| Compound | Symmetry | Theory | Result |
|---|---|---|---|
| Ba2NiCuN | No. 123 | r2SCAN | absorption cross section per unit volume of a small sphere in water from 400 to 700 nm 23 μm²/μm³; absorption cross section per unit volume of a small sphere in water from 700 to 1350 nm 10 μm²/μm³ |
| KNaAuSb | No. 38 | r2SCAN+rVV10 shifted to the HSE06 gap | n (E ∥ a, λ = 589 nm) 3.33; refractive index along the b axis at 589 nm 3.21; refractive index n in the crystallographic c direction at λ = 589 nm 4.80 |
| GeSe2 | Fdd2 | r2SCAN+rVV10 | m_h* along a 5.1 mₑ; m*_h,∥c 5.2 mₑ; hole effective mass along [010] 6.3 mₑ |
| Rb3IO4 | No. 44 | HSE06 | computed electronic band gap 3.6 eV |
| SrCo4O8 | No. 12 | r2SCAN+U | number of electrons in occupied 3d states per Co atom 7.0; barycentre of the filled part of the Co 3d band referenced to the valence band edge E_v -2.77 eV; number of electrons in occupied 2p states per O atom 4.9; barycentre of the filled part of the O 2p band referenced to the valence band edge E_v -3.17 eV |
| EuGa2Se4 | No. 66 | r2SCAN+rVV10 | number of electrons in occupied 5d states per Eu atom 1.2; number of electrons in occupied 4f states per Eu atom 7.0; barycentre of the filled part of the Eu 4f band referenced to the valence band edge E_v -0.07 eV; number of electrons in occupied 4s states per Ga atom 1.0; barycentre of the filled part of the Ga 4s band referenced to the valence band edge E_v -8.50 eV; number of electrons in occupied 4p states per Ga atom 1.7 |
| Mg5TiIn2 | No. 38 | r2SCAN | formation energy per atom -0.1 eV/atom |
| RbAcTe4 | No. 125 | r2SCAN+rVV10 | mean Bader atomic volume of rubidium 29.9 Å³; mean Bader atomic volume of actinium 26.5 Å³; mean Bader atomic volume of tellurium 44.2 Å³ |
| Y3Mg3CuAuZn | P-6 | r2SCAN | reflectivity (450 nm) 55 %; reflectivity (550 nm) 67 %; reflectivity (633 nm) 67 %; reflectivity (650 nm) 67 % |
| LaPd2ZnAl | No. 129 | r2SCAN | interband ε_2 at 0.5 eV 92; interband ε_2 at 0.75 eV 56; interband ε_2 at 1 eV 35; interband ε_2 at 1.25 eV 22; interband ε_2 at 1.5 eV 16; interband ε_2 at 2 eV 14 |
| C24H24I6N12O2 | No. 2 | r2SCAN+rVV10 | average volume per atom 13 Å^3/atom |
| LaNi2Si2 | No. 139 | r2SCAN | interband ε_2 at 3 eV 12; interband ε_2 at 5 eV 10 |
| Sc3In3TiSe8 | R-3m | r2SCAN+rVV10 | reflectivity (450 nm) 36 %; reflectivity (550 nm) 33 %; reflectivity (633 nm) 32 %; reflectivity (650 nm) 33 % |
| RbDyS2 | No. 166 | r2SCAN+rVV10 | in-plane (ab) electron effective mass 0.48 mₑ; electron effective mass along the c axis 0.67 mₑ |
| CaZnAl | Pnma | r2SCAN | V_zz at the Ca nucleus 1.00 ×10²¹ V/m²; Ca quadrupolar asymmetry parameter η_Q 0.44; absolute value of eQV_zz/h at the calcium nucleus 0.991 MHz; highest-frequency Ca NQR line 0.208 MHz; V_zz at the Zn nucleus 2.64 ×10²¹ V/m²; Zn quadrupolar asymmetry parameter η_Q 0.53 |
| Na4CaSi2Te6 | No. 5 | r2SCAN+rVV10 | conduction-band density-of-states effective mass 0.84 mₑ; effective DOS N_c (T = 300 K) 1.9e+19 cm^-3; energy separation to the next conduction band 0.10 eV; hole effective mass 1.9 mₑ; valence band DOS mass 3.6 mₑ; effective density of states at the valence band edge at 300 K 1.7e+20 cm^-3 |